Computed values

Within r2SCAN meta-GGA, RbKTcF6 (P-31c) is found to have a VBM offset between the two spin channels of 2.65 eV and a fully spin-polarised energy range at the bottom of the conduction band of 1.32 eV. Cs2LiTiF6 (C2/m) was studied in r2SCAN+U, where its VBM offset between the two spin channels equals 4.56 eV and its fully spin-polarised energy range at the bottom of the conduction band equals 0.64 eV. CrI3 (R-3) was studied in r2SCAN+U+rVV10, where its VBM offset between the two spin channels equals 0.17 eV and its fully spin-polarised energy range at the bottom of the conduction band equals 1.65 eV. hexagonal YbMnO3 (P6_3cm) was studied in r2SCAN+U, where its VBM offset between the two spin channels equals 0.02 eV and its fully spin-polarised energy range at the bottom of the conduction band equals 0.51 eV. Within r2SCAN+U, CsBe2VF8 (R-3) is found to have a VBM offset between the two spin channels of 2.37 eV and a fully spin-polarised energy range at the bottom of the conduction band of 1.29 eV. Na5Cr(PO4)2F2 (P-3) was studied in r2SCAN+U, where its VBM offset between the two spin channels equals 0.65 eV and its fully spin-polarised energy range at the bottom of the conduction band equals 0.74 eV. Within r2SCAN+rVV10, K2TaCl6 (Fm-3m) is found to have a VBM offset between the two spin channels of 3.09 eV and a fully spin-polarised energy range at the bottom of the conduction band of 0.41 eV. HgCoBr4 (P-42c) was studied in r2SCAN+U+rVV10, where its VBM offset between the two spin channels equals 0.07 eV and its fully spin-polarised energy range at the bottom of the conduction band equals 0.10 eV. Within r2SCAN+rVV10, Rb2Sm2PaTe6 (C2/m) is found to have a VBM offset between the two spin channels of 0.91 eV and a fully spin-polarised energy range at the bottom of the conduction band of 0.09 eV. Within r2SCAN meta-GGA, AuRhF5 (C2/c) is found to have a VBM offset between the two spin channels of 0.07 eV and a fully spin-polarised energy range at the bottom of the conduction band of 0.91 eV. Within r2SCAN+U, ZnNiTiO(PO4)2 (Pnma) is found to have a VBM offset between the two spin channels of 0.09 eV and a fully spin-polarised energy range at the bottom of the conduction band of 0.01 eV. Within r2SCAN meta-GGA, TiCrFeGa (F-43m) is found to have a VBM offset between the two spin channels of 0.83 eV and a fully spin-polarised energy range at the bottom of the conduction band of 0.41 eV. Within r2SCAN+U, TlPuCl6 (R-3) is found to have a VBM offset between the two spin channels of 0.06 eV and a fully spin-polarised energy range at the bottom of the conduction band of 0.95 eV. Ba3MnTi2O8 (P-3m1) was studied in r2SCAN+U, where its VBM offset between the two spin channels equals 1.32 eV and its fully spin-polarised energy range at the bottom of the conduction band equals 0.09 eV. AgCoAsO4 (I-4) was studied in r2SCAN+U, where its VBM offset between the two spin channels equals 0.08 eV and its fully spin-polarised energy range at the bottom of the conduction band equals 0.18 eV. Within r2SCAN+rVV10, UP2S7 (Fddd) is found to have a VBM offset between the two spin channels of 0.74 eV and a fully spin-polarised energy range at the bottom of the conduction band of 0.88 eV. Within r2SCAN+rVV10, PaOI2 (R3m) is found to have a VBM offset between the two spin channels of 1.30 eV and a fully spin-polarised energy range at the bottom of the conduction band of 0.21 eV. Within r2SCAN+U, Na3NiSiO4(CO3) (P21/m) is found to have a VBM offset between the two spin channels of 0.03 eV and a fully spin-polarised energy range at the bottom of the conduction band of 2.03 eV. Na10Mn2O9 (P-1) was studied in r2SCAN+U, where its VBM offset between the two spin channels equals 0.47 eV and its fully spin-polarised energy range at the bottom of the conduction band equals 0.95 eV. BaV3O8 (P-1) was studied in r2SCAN+U, where its VBM offset between the two spin channels equals 1.28 eV and its fully spin-polarised energy range at the bottom of the conduction band equals 0.51 eV. Within r2SCAN meta-GGA, Na4(O2)F5 (C2/m) is found to have a VBM offset between the two spin channels of 0.54 eV and a fully spin-polarised energy range at the bottom of the conduction band of 0.62 eV. Within r2SCAN+U, Cs2UBr4F2 (C2/m) is found to have a VBM offset between the two spin channels of 1.08 eV and a fully spin-polarised energy range at the bottom of the conduction band of 0.64 eV. Within r2SCAN+rVV10, C18H26N4NiO4 (P-1) is found to have a VBM offset between the two spin channels of 0.29 eV and a fully spin-polarised energy range at the bottom of the conduction band of 0.33 eV. BaZnCoF6 (C2/c) was studied in r2SCAN+U, where its VBM offset between the two spin channels equals 0.86 eV and its fully spin-polarised energy range at the bottom of the conduction band equals 0.14 eV.